4H-carborundum, C-site vacancy (VC), on the quasi-cubic site of C, net spin 1 μB at charge -1 and 0 μB at charge -2 by HSE06 hybrid DFT (remark: one charge is never the lowest (negative U); this level is far from its measurements; such barriers missed their lab check, and real ones can be far lower) → classical activation energy for electron capture at charge -1, from the CC diagram 0.04 eV, Marcus barrier for conduction-band electron capture by the -1 charge state 0.02 eV, activation barrier for capture of a hole at charge -2, Marcus model 1.61 eV
reaction cyclo[CH(SiH2)CHCHCHCH]* → (Cp)* + SiH2* on Sc/Si-terminated ScSi(010) (axes c < a < b) by RPBE//rev-vdW-DF2 (remark: not checked against measurements; the program warned about an electronic state) → reaction energy relative to isolated adsorbed species, without coadsorbate interactions -0.93 eV
copper dialuminide (space group I4/mcm, No. 140), unsupported (110) film with a thickness of 1.13 nm, made, 11 atomic layers, both faces Al-terminated and cut 0.77 Å above the next Cu layer by r2SCAN meta-GGA → optimized spacing between layers 1 and 2, counted from the top surface 0.483 angstrom, optimized spacing between layers 2 and 3, counted from the top surface 0.681 angstrom, optimized spacing between layers 3 and 4, counted from the top surface 1.420 angstrom
Er-substituted wurtzite AlN (33.3% cation-site substitution), stress-free, one quasi-random Al32Er16N48 cell, uniform polarization reversal through the layered hexagonal structure by r2SCAN+rVV10 (remark: 4f levels left out) → average volume per cation in the transition-state structure 24.09 Å3, c/a at the transition state 1.291, theoretical energy gap (at the transition state) 1.83 eV
V_Mo–H_ad complex, free-standing 2H-MoSe₂ monolayer by rev-vdW-DF2 (remark: such values missed their lab check) → double acceptor level (−1/−2) above Ev 1.71 eV, double acceptor level (−1/−2) below Ec -0.22 eV, (-1/-2) charge transition level relative to the vacuum level -3.82 eV
hydroxylated α-Al₂O₃(0001) surface (15.3 bridging OH nm⁻²), reaction O-AlMe2* + H2O → O-AlMe(OH)* + CH4 (co-reactant's ligand exchange; following O-H* + AlMe3 → O-AlMe2* + CH4; the grafted Al is bonded to one O and one OH of the surface), 1.37 nm² cell by ωB97M-V//r2SCAN+rVV10 (remark: r2SCAN+rVV10 missed its lab check on barriers) → activation barrier relative to the adsorbed state 0.63 eV, saddle-point energy relative to the separated reactants -0.02 eV, reverse barrier from the adsorbed products 1.73 eV
reduced-density amorphous InGaZnO₄ (ρ = 5.53 g cm⁻³), In atom (neighbours O at 2.06, 2.08, 2.12, 2.21, 2.34 and 2.44 Å; nearest metal Ga at 3.06 Å; 2.89 Å from the defect) at interstitial H (charge 0; as H on metal; nearest metals Zn at 1.8 Å, In at 2.4 Å, Zn at 2.5 Å, In at 2.9 Å and Ga at 3.2 Å) by HSE06 on r2SCAN geometries (remark: a learned potential made the glass; this form is never the stable one in HSE06) → local s spin magnetization inside the PAW sphere -0.001 electrons, p-projected spin density integrated over the atomic PAW sphere -0.001 electrons, d-orbital spin population in the atom's PAW sphere 0.000 electrons
antipolar HfO₂, orthorhombic, SG 61 (Pbca), clamped to the polar phase's (101) plane at 0% biaxial strain, in its own lowest orientation by r2SCAN+rVV10 (remark: not checked against measurements) → energy difference from the polar Pca2_1 film, E − E_film(Pca2_1) -18.6 meV per formula unit
GaN (wurtzite), Mg content 8.33% and Hf content 8.33% of cation sites, (0001) film at -2% biaxial strain, one quasi-random Ga40Mg4Hf4N48 cell by r2SCAN+rVV10 → V/N_cation 22.79 Å3, c/a lattice parameter ratio 1.662, mean wurtzite internal parameter u 0.3742, mean of the two in-plane normal stresses (positive in tension) -8.3 GPa
conversion of surface-bound N₂H₄ to surface-bound NH₂NH and one H adatom on Rh(111) with acac preadsorbed at an areal density of 1.3 nm⁻², 1.57 nm² cell, acac: acetylacetonate by r2SCAN+rVV10//rev-vdW-DF2 (remark: the same calculation in rev-vdW-DF2 missed its lab check on clean surfaces' barriers; any barrier to entering the layer is left out; the slab's lower magnetic state isn't used) → transition-state energy referenced to the vapor-phase reactant -0.99 eV
SiMe3(OMe) adsorbed on bare NiAl(110), coverage 1.08 per nm², intact by r2SCAN+rVV10 (remark: this method missed its lab check) → adsorption energy (negative if bound) -0.73 eV
the gas-phase dissociative ionization e⁻ + HfCl3Br → HfCl3⁺ + Br + 2 e⁻ by r2SCAN-D4//ωB97X-D3(BJ) (remark: not checked against measurements) → 0 K thermochemical threshold energy 12.35 eV